Crystal; Symmetry; System; Theory; Result
Zr4SnTe10; C2/m; -; DFT (LDA); average DOS within approximately ±0.4 eV of the Fermi level 0.359 states/eV per atom
Mo4Ru6CoNi; Cm; under uniaxial strain of +0.75% in the [001] direction; DFT-PBEsol; "average DOS within approximately ±0.4 eV of the Fermi level 1.032 states/eV per atom; E(ε) − E(0) 0.732 meV per atom; uniaxial stress (+ tensile, − compressive) 2.403 GPa"